Calculated properties

1. rhombohedral ScNiPt3Au [No. 160]: GGA-PBEsol isotropic aggregate VS 2.321 km/s, Debye characteristic temperature from elastic data 309.2 K
2. monoclinic RbTlIn2I2Cl2 [No. 10]: HSE (remark: doubtful) mh* (harmonic average over directions) 0.407 m0
3. NiGaSi2O6 [R3]: vdW-DF2 total magnetic moment per atom 0.12 μ_B/atom
4. Mg2MnI6, neutral Mn vacancy in a sheet, 36-atom cell: HISS IP 7.15 eV
5. orthorhombic Y2IrNiAl [No. 44]: PBEsol+DMFT largest lasting magnetic moment of any d shell in the paramagnetic regime 0.034 μ_B, largest instantaneous d-electron local moment 1.007 μ_B, quasiparticle mass enhancement 1.054
6. trirutile MgBi2O6, substitutional Nb on the Mg site (Nb_Mg), site fraction 1/4: HSE theoretical electronic gap between occupied and empty levels 0.000 eV
7. Nb3N2 [R-3c]: r²SCAN+rVV10 DOS near EF (about ±0.4 eV) 0.428 states/eV per atom
8. SrAl2Te4 [P4/nbm], (100) surface, 12.3 Å film: r²SCAN+rVV10 IP 5.82 eV
9. cubic Ag3Te(111) surface [No. 221], 9.8 Å slab: PET-MAD-S 1.6 (machine-learned potential) surface formation energy 0.44 J/m2
10. triclinic Tl2CN2 [No. 2], neutral N antisite on the C site (N_C) (site 2 of 2), pure-element reservoirs, 30-atom supercell: DFT-LDA (remark: doubtful: it includes the strain energy of another functional's geometry) ΔEf 1.15 eV
11. trigonal ordered Sn0.5Ge1.5C [No. 156], neutral C monovacancy (V_C) (next to 1 Ge and 3 Sn), pure-element reservoirs, 24-atom supercell: PET-OMAD-S (machine-learned potential) ΔEf -0.58 eV
12. CuSn2 [Fm-3m], (110) surface, 11.3 Å film: GGA-PBEsol work function φ 4.35 eV